First-principles data

r2SCAN meta-GGA predicts that the (101) face of CaPtGe (Pnma, No. 62) has a surface energy σ of 0.79 J/m2.
r2SCAN+U gives the (221) face of nickel sulfate (Cmcm, No. 63) a surface energy σ of 0.83 J/m2.
r2SCAN meta-GGA gives the (20-21) face of MnRu3 (P6_3/mmc, No. 194) a surface energy σ of 2.67 J/m2.
r2SCAN meta-GGA gives the (1-22) face of CaBi6V4O20 (P-1, No. 2) a surface energy σ of 0.57 J/m2.
r2SCAN+rVV10 gives the (11-20) face of hexagonal cadmium telluride (P6_3mc, No. 186) a surface energy σ of 0.34 J/m2.
r2SCAN meta-GGA predicts that the (110) face of CuNbO3 (C2/m, No. 12) has a surface energy σ of 0.59 J/m2.
r2SCAN+rVV10 predicts that the (201) face of La2Pd2O5 (P4_2/m, No. 84) has a surface energy σ of 1.43 J/m2.
r2SCAN+rVV10 gives the (0001) surface of kagome Fe3Sn2 (R-3m) a surface energy σ of 1.18 J/m2.
r2SCAN meta-GGA gives the (102) surface of TaCuAl (Amm2) a surface energy σ of 2.52 J/m2.
r2SCAN meta-GGA predicts that the (10-11) face of Mn3FeSi4 (R3, No. 146) has a surface energy σ of 1.83 J/m2.
r2SCAN meta-GGA predicts that the (001) face of CsAg3Se2 (C2/m, No. 12) has a surface energy σ of 0.26 J/m2.
r2SCAN+rVV10 gives the (10-14) surface of SnBi4Po7 (P-3m1) a surface energy σ of 0.40 J/m2.
r2SCAN meta-GGA predicts that the (111) face of Bi2MoO6 (Cmce, No. 64) (remark: perhaps lowered by a distortion) has a surface energy σ of 0.54 J/m2.
r2SCAN+rVV10 gives the (310) face of Cd2ZnTe2Se (Cmc2_1, No. 36) a surface energy σ of 0.37 J/m2.
r2SCAN meta-GGA gives the (001) surface of NaP4N7 (C2/c) a surface energy σ of 1.42 J/m2.
r2SCAN meta-GGA gives the (111) surface of La3Tl (Pm-3m) a surface energy σ of 0.75 J/m2.
r2SCAN meta-GGA gives the (102) face of CuCd2GaTe4 (I-42m, No. 121) a surface energy σ of 0.31 J/m2.
r2SCAN meta-GGA gives the (001) face of HfTaB2 (Amm2, No. 38) a surface energy σ of 2.84 J/m2.
r2SCAN meta-GGA gives the (10-11) face of C36 NbZn2 (P6_3/mmc, No. 194) a surface energy σ of 2.04 J/m2.
r2SCAN meta-GGA gives the (0001) face of Fe6Ga (R-3m, No. 166) a surface energy σ of 2.24 J/m2.
r2SCAN meta-GGA gives the (100) face of β-dicalcium silicate (P2_1/c, No. 14) a surface energy σ of 1.02 J/m2.
r2SCAN meta-GGA predicts that the (211) face of zinc-blende magnesium selenide (F-43m, No. 216) has a surface energy σ of 0.71 J/m2.
r2SCAN meta-GGA gives the (20-21) face of Zr2GaN (P6_3/mmc, No. 194) a surface energy σ of 1.71 J/m2.
r2SCAN+rVV10 gives the (010) face of InSnF3 (Cm, No. 8) a surface energy σ of 0.30 J/m2.